Q: What does PBEsol on HSE06 geometries give for an O self-interstitial in magnesium monoxide (MgO) in Fm-3m (charge +1, spin 1/2, about C2h symmetry, nucleus: O with 6 Mg at 2.09 to 2.17 Å, 2.43 Å from the atom with the most spin, mean of 2 alike)?
A: The isotropic ¹⁷O hyperfine coupling a is -5.41 MHz, the axial ¹⁷O hyperfine coupling b (A∥ = a + 2b) is -9.69 MHz, the quadrupole coupling eQVzz/h of ¹⁷O is -0.27 MHz and the net spin on the atom (in its Voronoi cell) is 0.061 electrons.

Task: estimate the DD-PBE0 on HSE06 geometries result for a Fe-for-Hf substitution in monoclinic hafnium(IV) oxide in P21/c (charge +2, spin 3, about C1 symmetry, nucleus: O with 1 Fe at 1.80 Å and 2 Hf at 2.16 to 2.18 Å, 1.8 Å from the atom with the most spin) (remark: a lower, rearranged state exists).
Answer: isotropic ¹⁷O hyperfine coupling a -5.02 MHz, axial ¹⁷O hyperfine coupling b (A∥ = a + 2b) -3.58 MHz, quadrupole coupling eQVzz/h of ¹⁷O -4.88 MHz and net spin on the atom (in its Voronoi cell) 0.147 electrons

Q: What does DD-PBE0 on HSE06 geometries give for an Al-for-Ge substitution in rutile germanium(IV) oxide in P42/mnm (charge 0, spin 1/2, about Cs symmetry, nucleus: O with 3 Ge at 1.87 to 1.93 Å, 2.65 Å from the atom with the most spin, mean of 2 alike)?
A: The isotropic ¹⁷O hyperfine coupling a is -1.47 MHz, the axial ¹⁷O hyperfine coupling b (A∥ = a + 2b) is -3.89 MHz, the quadrupole coupling eQVzz/h of ¹⁷O is 7.57 MHz and the net spin on the atom (in its Voronoi cell) is 0.018 electrons.

Q: What does HSE give for a B-for-Si substitution neighboring the N vacancy in sinoite (disilicon dinitride oxide) (charge -1, spin 1/2, about C1 symmetry, nucleus: O with 1 B at 1.42 Å and 1 Si at 1.62 Å, 1.42 Å from the atom with the most spin) (remark: this charge is never the stable one)?
A: The isotropic ¹⁷O hyperfine coupling a is -55.4 MHz, the axial ¹⁷O hyperfine coupling b (A∥ = a + 2b) is -4.17 MHz, the quadrupole coupling eQVzz/h of ¹⁷O is -6.51 MHz, the field-gradient asymmetry η is 0.35, the net spin on the atom (in its Voronoi cell) is 0.036 electrons and the net s spin on the atom (in its PAW sphere) is 0.006 electrons.

Task: estimate the r2SCAN on HSE06 geometries result for a vacancy of Zn next to interstitial H in wurtzite ZnO in P63mc (charge 0, spin 1/2, about C1 symmetry, nucleus: O with 3 Zn at 1.90 to 1.91 Å, 3.46 Å from the atom with the most spin, mean of 2 alike) (remark: in a test radical the isotropic part was over 25% off the all-electron value).
Answer: isotropic ¹⁷O hyperfine coupling a -6.48 MHz and axial ¹⁷O hyperfine coupling b (A∥ = a + 2b) -7.51 MHz

Q: What does PBEsol on HSE06 geometries give for a F-for-O substitution neighboring a Li-for-Zn substitution in indium gallium zinc oxide (InGaZnO4) in P2/m (Ga and Zn ordered in rows, charge +2, spin 1, on the O site with 3 In and 1 Zn at a mean 2.12 Å, about C1 symmetry, nucleus: O with 2 Ga at 1.86 to 2.11 Å and 2 Zn at 2.04 to 2.05 Å, 2.65 Å from the atom with the most spin)?
A: The isotropic ¹⁷O hyperfine coupling a is 0.13 MHz, the axial ¹⁷O hyperfine coupling b (A∥ = a + 2b) is -4.95 MHz, the quadrupole coupling eQVzz/h of ¹⁷O is -2.58 MHz and the net spin on the atom (in its Voronoi cell) is 0.062 electrons.

Q: What does PBEsol on HSE06 geometries give for an As-for-Si substitution neighboring F in an interstitial position in α-quartz silicon(IV) oxide in P3221 (charge -1, spin 1/2, about C1 symmetry, nucleus: O with 1 Si at 1.60 Å and 1 As at 1.84 Å, 1.84 Å from the atom with the most spin) (remark: this charge is never the stable one)?
A: The isotropic ¹⁷O hyperfine coupling a is -103 MHz, the axial ¹⁷O hyperfine coupling b (A∥ = a + 2b) is -21.1 MHz, the quadrupole coupling eQVzz/h of ¹⁷O is -5.40 MHz and the net spin on the atom (in its Voronoi cell) is 0.133 electrons.

Task: estimate the HSE result for Cu on Hf's site in HfZrO4 in Pc (polar orthorhombic phase, Hf and Zr in alternate (001) planes, charge 0, spin 3/2, about C1 symmetry, nucleus: O with 1 Cu at 1.98 Å, 1 Hf at 2.12 Å and 2 Zr at 2.14 to 2.27 Å, 1.98 Å from the atom with the most spin) (remark: a lower, rearranged state exists).
Answer: isotropic ¹⁷O hyperfine coupling a -19.0 MHz, axial ¹⁷O hyperfine coupling b (A∥ = a + 2b) -11.3 MHz, quadrupole coupling eQVzz/h of ¹⁷O -3.34 MHz, field-gradient asymmetry η 0.31, net spin on the atom (in its Voronoi cell) 0.191 electrons and net s spin on the atom (in its PAW sphere) 0.008 electrons

Q: What does DD-PBE0 on HSE06 geometries give for the O vacancy in C-type yttrium sesquioxide (charge -1, spin 1/2, about C1 symmetry, nucleus: O with 4 Y at 2.21 to 2.29 Å, 4.54 Å from the atom with the most spin)?
A: The isotropic ¹⁷O hyperfine coupling a is -10.7 MHz, the axial ¹⁷O hyperfine coupling b (A∥ = a + 2b) is -2.54 MHz and the net spin on the atom (in its Voronoi cell) is 0.051 electrons.

Task: estimate the r2SCAN on HSE06 geometries result for a Fe-for-Ga substitution in beta-gallium sesquioxide in C2/m (charge +1, spin 2, on the Ga site with 6 O at a mean 2.00 Å, about C1 symmetry, nucleus: O with 3 Ga at 1.90 to 2.18 Å and 1 Fe at 1.91 Å, 1.91 Å from the atom with the most spin) (remark: the ground state is unsure; in a test radical the isotropic part was over 25% off the all-electron value).
Answer: isotropic ¹⁷O hyperfine coupling a -5.32 MHz and axial ¹⁷O hyperfine coupling b (A∥ = a + 2b) 1.88 MHz

Q: What does HSE give for a Zn-for-Al substitution in alpha-aluminum(III) oxide in R-3c (charge 0, spin 1/2, about C1 symmetry, nucleus: O with 3 Al at 1.83 to 1.94 Å and 1 Zn at 2.12 Å, 2.6 Å from the atom with the most spin)?
A: The isotropic ¹⁷O hyperfine coupling a is -0.66 MHz, the axial ¹⁷O hyperfine coupling b (A∥ = a + 2b) is -6.78 MHz, the quadrupole coupling eQVzz/h of ¹⁷O is 1.77 MHz, the field-gradient asymmetry η is 0.80, the net spin on the atom (in its Voronoi cell) is 0.037 electrons and the net p spin on the atom (in its PAW sphere) is 0.033 electrons.

Task: estimate the r2SCAN on HSE06 geometries result for an O-for-N substitution neighboring the N vacancy in wurtzite aluminium nitride in P63mc (charge -1, spin 1/2, about Cs symmetry, nucleus: O with 3 Al at 1.81 to 1.89 Å, part of the defect, 2.54 Å from the atom with the most spin) (remark: in a test radical the isotropic part was over 25% off the all-electron value).
Answer: isotropic ¹⁷O hyperfine coupling a -11.0 MHz and axial ¹⁷O hyperfine coupling b (A∥ = a + 2b) -1.49 MHz

Task: estimate the HSE result for C on O's site next to interstitial H in monoclinic ZrO2 in P21/c (charge 0, spin 1/2, on the O site with 3 Zr at a mean 2.09 Å, about C1 symmetry, nucleus: O with 3 Zr at 2.06 to 2.16 Å, 2.9 Å from the atom with the most spin) (remark: this charge is never the stable one).
Answer: isotropic ¹⁷O hyperfine coupling a -9.72 MHz, axial ¹⁷O hyperfine coupling b (A∥ = a + 2b) -4.51 MHz, quadrupole coupling eQVzz/h of ¹⁷O -0.66 MHz, field-gradient asymmetry η 0.58, net spin on the atom (in its Voronoi cell) 0.031 electrons and net s spin on the atom (in its PAW sphere) 0.001 electrons

Task: estimate the r2SCAN on HSE06 geometries result for a Zn-for-In substitution in bixbyite diindium trioxide in Ia-3 (charge +1, spin 1, on the In site with 6 O at a mean 2.19 Å, about C2 symmetry, nucleus: O with 4 In at 2.14 to 2.29 Å, 2.66 Å from the atom with the most spin, mean of 2 alike) (remark: a lower, rearranged state exists; in a test radical the isotropic part was over 25% off the all-electron value).
Answer: isotropic ¹⁷O hyperfine coupling a -9.72 MHz and axial ¹⁷O hyperfine coupling b (A∥ = a + 2b) -11.1 MHz

Q: What does PBEsol on HSE06 geometries give for the La vacancy in hexagonal lanthanum sesquioxide (charge -2, spin 1/2, about Cs symmetry, nucleus: O with 1 O at 2.41 Å and 6 La at 2.73 to 2.87 Å, with the most spin) (remark: this charge is never the stable one; the state is in doubt)?
A: The isotropic ¹⁷O hyperfine coupling a is -32.5 MHz, the axial ¹⁷O hyperfine coupling b (A∥ = a + 2b) is -76.0 MHz, the quadrupole coupling eQVzz/h of ¹⁷O is -8.36 MHz and the net spin on the atom (in its Voronoi cell) is 0.523 electrons.